DFT results

| Compound | Symmetry | Theory | Remark | Largest atomic moment [μB] | Magnetisation [T] | Lead of parallel spins over the best other order [meV per magnetic atom] |
|---|---|---|---|---|---|---|
| sodium lithium molybdenum fluoride NaLi2MoF6 | R3 | r2SCAN+U | the magnetic order is undecided | 1.74 | 0.31 | 0.0 |